Computed values

dielectric-dependent PBE0 predicts that the a-In0.6Pr0.4O1.5/4H-SiC insulator-semiconductor interface (remark: a learned potential made the glass; 4f levels left out) has a calculated gate dielectric bandgap of 3.591 eV.
dielectric-dependent PBE0 gives the a-B0.9Sc0.1O1.29N0.14/4H-SiC insulator-semiconductor interface (remark: a learned potential made the glass) a calculated gate dielectric bandgap of 8.702 eV.
dielectric-dependent PBE0 gives amorphous Mg0.9Hf0.1O0.67N0.29 on GaN (remark: a learned potential made the glass) a calculated gate dielectric bandgap of 3.643 eV.
dielectric-dependent PBE0 gives the a-P0.6Hf0.4O2.3/4H-SiC insulator-semiconductor interface (remark: a learned potential made the glass) a calculated gate dielectric bandgap of 8.503 eV.
dielectric-dependent PBE0 predicts that the a-Hf0.7B0.3O1.59N0.18/4H-SiC insulator-semiconductor interface (remark: a learned potential made the glass) has a calculated gate dielectric bandgap of 5.708 eV.
dielectric-dependent PBE0 gives the a-Sc0.8Sm0.2O0.91N0.39/4H-SiC insulator-semiconductor interface (remark: a learned potential made the glass; 4f levels left out) a calculated gate dielectric bandgap of 3.813 eV.
dielectric-dependent PBE0 gives the a-Ti0.6Zr0.4O2/1L-MoTe2 insulator-semiconductor interface (remark: a learned potential made the glass; this method failed its lab check) a calculated gate dielectric bandgap of 4.968 eV.
dielectric-dependent PBE0 gives the a-Al0.9Ti0.1O1.55/4H-SiC insulator-semiconductor interface (remark: a learned potential made the glass) a calculated gate dielectric bandgap of 6.972 eV.
dielectric-dependent PBE0 gives the a-Ga0.9Nb0.1O1.6/GaN insulator-semiconductor interface (remark: a learned potential made the glass) a calculated gate dielectric bandgap of 5.134 eV.
dielectric-dependent PBE0 predicts that amorphous Hf0.7B0.3O1.85 on 4H-SiC (remark: a learned potential made the glass) has a calculated gate dielectric bandgap of 6.811 eV.
dielectric-dependent PBE0 gives amorphous Ga0.9Sn0.1O1.55 on GaN (remark: a learned potential made the glass) a calculated gate dielectric bandgap of 4.338 eV.
dielectric-dependent PBE0 gives the a-Hf0.8Al0.2O1.9/1L-MoTe2 insulator-semiconductor interface (remark: a learned potential made the glass; this method failed its lab check) a calculated gate dielectric bandgap of 6.390 eV.
dielectric-dependent PBE0 gives amorphous Ga0.8Nd0.2O1.5 on monolayer WSe2 (remark: a learned potential made the glass; this method failed its lab check; 4f levels left out) a calculated gate dielectric bandgap of 5.021 eV.
dielectric-dependent PBE0 predicts that the a-Hf0.5Zr0.5O1.71N0.19/4H-SiC insulator-semiconductor interface (remark: a learned potential made the glass) has a calculated gate dielectric bandgap of 4.878 eV.
dielectric-dependent PBE0 predicts that the a-ZnO0.73N0.18/1L-WS2 insulator-semiconductor interface (remark: a learned potential made the glass; this method failed its lab check) has a calculated gate dielectric bandgap of 2.159 eV.
dielectric-dependent PBE0 predicts that the a-In0.5Y0.5O1.29N0.14/GaN insulator-semiconductor interface (remark: a learned potential made the glass) has a calculated gate dielectric bandgap of 3.418 eV.
dielectric-dependent PBE0 predicts that the a-Zr0.7Mg0.3O1.7/1L-WS2 insulator-semiconductor interface (remark: a learned potential made the glass; this method failed its lab check) has a calculated gate dielectric bandgap of 5.718 eV.
dielectric-dependent PBE0 predicts that the a-Ti0.6Sc0.4O1.31N0.33/Si insulator-semiconductor interface (remark: a learned potential made the glass; this method failed its lab check) has a calculated gate dielectric bandgap of 3.796 eV.
dielectric-dependent PBE0 gives the a-Ta0.6Sc0.4O2.1/4H-SiC insulator-semiconductor interface (remark: a learned potential made the glass) a calculated gate dielectric bandgap of 5.886 eV.
dielectric-dependent PBE0 predicts that amorphous Mg0.5Zr0.5O0.91N0.39 on GaN (remark: a learned potential made the glass) has a calculated gate dielectric bandgap of 4.260 eV.
dielectric-dependent PBE0 predicts that the a-Si0.9La0.1O1.42N0.35/GaAs insulator-semiconductor interface (remark: a learned potential made the glass; this method failed its lab check) has a calculated gate dielectric bandgap of 6.970 eV.
dielectric-dependent PBE0 predicts that the a-BeHfO3/4H-SiC insulator-semiconductor interface (remark: a learned potential made the glass) has a calculated gate dielectric bandgap of 6.545 eV.
dielectric-dependent PBE0 gives the a-Si0.9Be0.1O1.9/4H-SiC insulator-semiconductor interface (remark: a learned potential made the glass) a calculated gate dielectric bandgap of 9.512 eV.
dielectric-dependent PBE0 gives the a-Mg0.9Ga0.1O1.05/4H-SiC insulator-semiconductor interface (remark: a learned potential made the glass) a calculated gate dielectric bandgap of 5.498 eV.